Simulation summary

Ba₃RaPd₂O₆ (C2, No. 5) was studied in r2SCAN+rVV10 (remark: doubtful: the cell and its end members may not have kept one structure), where its alloy formation enthalpy from the Immm parent compounds Ra₂PdO₃ and Ba₂PdO₃ equals 2.972 meV atom⁻¹.